| compound | case | functional | remark | highest filled level relative to the polar Pca21 phase's (aligned at the anions) [eV] | lowest empty level relative to the polar Pca21 phase's (aligned at the anions) [eV] |
|---|---|---|---|---|---|
| monoclinic (P21/c) HfO2 with Ti on 3.12% of the cation sites | stress-free, one quasi-random Hf31TiO64 cell | HSE06 on r2SCAN+rVV10 geometries | not checked against measurements | 0.05 | 0.00 |
| magnesium-doped HfO2, monoclinic P21/c polymorph, 6.25% cation-site substitution, 3.12% of O sites vacant as compensation | relaxed lattice parameters and positions (zero stress), one Hf30Mg2O62 SQS, no configurational averaging | HSE06 on r2SCAN+rVV10 geometries | not checked against measurements | -0.02 | -0.13 |
| gadolinium and titanium co-doped monoclinic HfO2 (P21/c) on 12.5% and 6.25% of cation sites respectively, with 3.12% of O sites vacant for charge compensation | relaxed lattice parameters and positions (zero stress), one Hf26Gd4Ti2O62 SQS, no configurational averaging | HSE06 on r2SCAN+rVV10 geometries | not checked against measurements; the polar phase is strongly distorted; 4f levels left out | 0.03 | -0.03 |
| lanthanum and yttrium co-doped monoclinic Hf0.5Zr0.5O2 (P21/c) on 3.12% and 3.12% of cation sites respectively, with 1.56% of O sites vacant for charge compensation | relaxed lattice parameters and positions (zero stress), one Hf15Zr15LaYO63 SQS, no configurational averaging | HSE06 on r2SCAN+rVV10 geometries | not checked against measurements | 0.03 | 0.14 |
| antipolar orthorhombic (Pbca) HfO2 with Al on 6.25% of the cation sites and compensating vacancies on 1.56% of the O sites, with the dopants filling adjacent cation planes in turn, normal to the polar phase's b axis | fully relaxed Hf30Al2O63 supercell | HSE06 on r2SCAN+rVV10 geometries | not checked against measurements | -0.04 | -0.13 |
| non-polar orthorhombic (Pbcn) HfO2 with Y on 6.25% of the cation sites, compensating vacancies on 1.56% of the O sites and uncompensated vacancies on 1.56% of the O sites | relaxed lattice parameters and positions (zero stress), one Hf30Y2O62 SQS, no configurational averaging | HSE06 on r2SCAN+rVV10 geometries | not checked against measurements; an electronic state is unsure | -0.25 | -0.42 |
| tetragonal (P42/nmc) Hf0.5Zr0.5O2:Yb with Yb at a cation-site fraction of 18.8% and compensating V_O at an O-site fraction of 4.69% | relaxed lattice parameters and positions (zero stress), one Hf13Zr13Yb6O61 SQS, no configurational averaging | HSE06 on r2SCAN+rVV10 geometries | not checked against measurements; the polar phase is strongly distorted; nearer to cubic than to tetragonal; 4f levels left out | -0.05 | 0.60 |
| La-W co-doped m-HfO2 (P21/c), 12.5 cat% La and 6.25 cat% W | relaxed lattice parameters and positions (zero stress), one Hf26La4W2O64 SQS, no configurational averaging | HSE06 on r2SCAN+rVV10 geometries | not checked against measurements; the monoclinic phase is strongly distorted | -0.05 | 0.26 |
| tetragonal (P42/nmc) Hf0.5Zr0.5O2 with Ba on 6.25% of the cation sites and compensating vacancies on 3.12% of the O sites | stress-free, one quasi-random Hf15Zr15Ba2O62 cell | HSE06 on r2SCAN+rVV10 geometries | not checked against measurements; the tetragonal cell is distorted, and is tetragonal only on average | -0.06 | 0.15 |
| antipolar orthorhombic (Pbca) HfO2 with Zr on 50% of the cation sites, with the dopants filling adjacent cation planes in turn, normal to the polar phase's a axis | fully relaxed Hf16Zr16O64 supercell | HSE06 on r2SCAN+rVV10 geometries | not checked against measurements | -0.12 | -0.19 |
| monoclinic P21/c-phase HfO2 containing Ce on 12.5% of the cation sites, with the dopants filling one cation plane and then the adjacent one, normal to the polar phase's c axis | fully relaxed Hf28Ce4O64 supercell | HSE06 on r2SCAN+rVV10 geometries | not checked against measurements | -0.03 | -0.01 |
| Mo-doped monoclinic HfO2 (P21/c) with 6.25% of cation sites doped and charge-compensating cation vacancies on 3.12% of cation sites | relaxed lattice parameters and positions (zero stress), one Hf29Mo2O64 SQS, no configurational averaging | HSE06 on r2SCAN+rVV10 geometries | not checked against measurements | -0.02 | -0.06 |
| Gd,Sc-codoped t-HfO2 (P42/nmc) with 3.12% Gd and 3.12% Sc on the cation sublattice and 1.56% of O sites vacant for charge compensation | relaxed lattice parameters and positions (zero stress), one Hf30GdScO63 SQS, no configurational averaging | HSE06 on r2SCAN+rVV10 geometries | not checked against measurements; the tetragonal cell is distorted, and is tetragonal only on average; 4f levels left out | 0.00 | 0.83 |
| tetragonal polymorph of HfO2 (P42/nmc) with tellurium replacing 6.25% of the host cations | relaxed lattice parameters and positions (zero stress), one Hf30Te2O64 SQS, no configurational averaging | HSE06 on r2SCAN+rVV10 geometries | not checked against measurements; the tetragonal cell is distorted, and is tetragonal only on average | -0.35 | -0.19 |
| (Sc, Ta):HfO2, antipolar orthorhombic Pbca, Sc/(all cations) = 12.5%, Ta/(all cations) = 12.5% | relaxed lattice parameters and positions (zero stress), one Hf24Sc4Ta4O64 SQS, no configurational averaging | HSE06 on r2SCAN+rVV10 geometries | not checked against measurements | -0.09 | -0.13 |
| Si-doped m-HfO2 (space group P21/c), 6.25 cat.% Si, with uncompensated O vacancies at 1.56% of O sites | relaxed lattice parameters and positions (zero stress), one Hf30Si2O63 SQS, no configurational averaging | HSE06 on r2SCAN+rVV10 geometries | not checked against measurements | -1.75 | -0.16 |